{"compound": "Sr2Bi3", "space_group": "Pnna", "system": "(001) surface, 6.6 Å film", "method": "HSEsol", "remark": "doubtful: it includes the strain energy of another functional's geometry", "surface energy [J/m2]": 0.71}
{"compound": "AuSnSb", "space_group": "P213", "system": "(001) surface, 10.0 Å film", "method": "PBEsol", "surface energy [J/m2]": 0.51}
{"compound": "tetragonal In3PAs2", "space_group": "I-4m2, tetragonal", "system": "(100) face, 4.3 Å film", "method": "PBEsol", "surface energy [J/m2]": 0.50}
{"compound": "CaMg2Y3", "space_group": "P4/mmm", "system": "(110) surface, 10.6 Å film", "method": "PBEsol", "surface energy [J/m2]": 0.92}
{"compound": "tetragonal WGe2", "space_group": "I4/mmm, tetragonal", "system": "(101) face, 9.2 Å film", "method": "r2SCAN+SOC", "surface energy [J/m2]": 1.50}
{"compound": "rhombohedral Ru2Ir2CuAl3", "space_group": "R-3m, rhombohedral", "system": "(11-20) face, 4.2 Å film", "method": "PET-OMAD-S (machine-learned potential)", "surface energy [J/m2]": 2.26}
{"compound": "SnSe", "space_group": "I4/m", "system": "(110) surface, 12.1 Å film", "method": "mBEEF", "remark": "doubtful: it includes the strain energy of another functional's geometry", "surface energy [J/m2]": 0.06}
{"compound": "hexagonal MoRu2", "space_group": "P6_3/mmc, hexagonal", "system": "(0001) face, 19.6 Å film", "method": "WC", "remark": "doubtful: it includes the strain energy of another functional's geometry", "surface energy [J/m2]": 2.42}
{"compound": "cubic NbMo3", "space_group": "Fm-3m, cubic", "system": "(110) face, 11.2 Å film", "method": "r2SCAN+D3(BJ)-ATM", "surface energy [J/m2]": 3.22}
{"compound": "trigonal PtNi3Cu2Al4", "space_group": "P3m1, trigonal", "system": "(11-20) face, 8.0 Å film", "method": "HISS", "remark": "doubtful: it includes the strain energy of another functional's geometry", "surface energy [J/m2]": 1.58}
{"compound": "Ti6GaC", "space_group": "R-3", "system": "(11-20) surface, 11.6 Å film", "method": "HSE06", "remark": "doubtful: it includes the strain energy of another functional's geometry", "surface energy [J/m2]": 2.24}
{"compound": "hexagonal Zr3Co2Cu3", "space_group": "P-62m, hexagonal", "system": "(10-10) face, 17.0 Å film", "method": "HSE06", "remark": "doubtful: it includes the strain energy of another functional's geometry", "surface energy [J/m2]": 2.17}
{"compound": "tetragonal Mg4AgGa5", "space_group": "P4/mmm, tetragonal", "system": "(101) face, 8.9 Å film", "method": "BEEF-vdW", "remark": "doubtful: it includes the strain energy of another functional's geometry", "surface energy [J/m2]": 0.72}
{"compound": "monoclinic RuBiSb", "space_group": "P2_1/c, monoclinic", "system": "(010) face, 13.6 Å film", "method": "AM05", "remark": "doubtful: it includes the strain energy of another functional's geometry", "surface energy [J/m2]": 1.12}
{"compound": "orthorhombic ordered Zr0.5Ti1.5N", "space_group": "Amm2, orthorhombic", "system": "(010) face, 13.9 Å film", "method": "HSE06", "remark": "doubtful: it includes the strain energy of another functional's geometry", "surface energy [J/m2]": 2.24}
{"compound": "orthorhombic RbAuSe", "space_group": "Cmcm, orthorhombic", "system": "(100) face, 10.1 Å film", "method": "HSE06", "surface energy [J/m2]": 0.16}
{"compound": "LaZn4", "space_group": "Cmcm", "system": "(110) surface, 15.9 Å film", "method": "r²SCAN", "surface energy [J/m2]": 1.04}
{"compound": "orthorhombic ordered Hf0.5Ti0.5Te2", "space_group": "Imma, orthorhombic", "system": "(110) face, 5.5 Å film", "method": "r²SCAN", "surface energy [J/m2]": 0.34}
{"compound": "orthorhombic LaNiGe2", "space_group": "Cmcm, orthorhombic", "system": "(001) face, 6.3 Å film", "method": "PET-OMat-S (machine-learned potential)", "surface energy [J/m2]": 1.06}
{"compound": "orthorhombic Ga5Ge", "space_group": "Cmmm, orthorhombic", "system": "(010) face, 11.9 Å film", "method": "PBEsol", "surface energy [J/m2]": 0.65}
{"compound": "TiMoCu", "space_group": "P4/nmm", "system": "(100) surface, 7.8 Å film", "method": "HSE06", "remark": "doubtful: it includes the strain energy of another functional's geometry", "surface energy [J/m2]": 2.76}
{"compound": "tetragonal Nb5CrMn4", "space_group": "P4/mmm, tetragonal", "system": "(101) face, 11.9 Å film", "method": "PBEsol", "surface energy [J/m2]": 3.20}
{"compound": "YPd4Sb2", "space_group": "P42/mnm", "system": "(001) surface, 4.3 Å film", "method": "r²SCAN", "surface energy [J/m2]": 1.09}
{"compound": "TiIrAl2", "space_group": "I-4m2", "system": "(100) surface, 7.8 Å film", "method": "PBEsol", "surface energy [J/m2]": 1.97}
{"compound": "Y2Se3", "space_group": "Fddd", "system": "(001) surface, 12.1 Å film", "method": "LDA", "remark": "doubtful: it includes the strain energy of another functional's geometry", "surface energy [J/m2]": 0.59}
{"compound": "SrSbO2Cl", "space_group": "Cmcm", "system": "(100) surface, 11.3 Å film", "method": "HSE06", "surface energy [J/m2]": 0.75}
{"compound": "rhombohedral MgLa2VO6", "space_group": "R-3, rhombohedral", "system": "(11-20) face, 5.5 Å film", "method": "r²SCAN", "surface energy [J/m2]": 1.06}
{"compound": "monoclinic Ca5ZnO6", "space_group": "C2/m, monoclinic", "system": "(010) face, 5.0 Å film", "method": "PBEsol", "surface energy [J/m2]": 1.63}
{"compound": "NbCoAl", "space_group": "Pnma", "system": "(100) surface, 12.1 Å film", "method": "N12", "remark": "doubtful: it includes the strain energy of another functional's geometry", "surface energy [J/m2]": 2.62}
{"compound": "cubic LiI", "space_group": "Fm-3m, cubic", "system": "(110) face, 4.2 Å film", "method": "PBEsol", "surface energy [J/m2]": 0.17}
{"compound": "monoclinic Cd2HgZn2S5", "space_group": "Cm, monoclinic", "system": "(010) face, 4.0 Å film", "method": "r²SCAN", "surface energy [J/m2]": 0.35}
{"compound": "Y6Sb5Se", "space_group": "C2/m", "system": "(010) surface, 6.4 Å film", "method": "PBEsol", "surface energy [J/m2]": 1.24}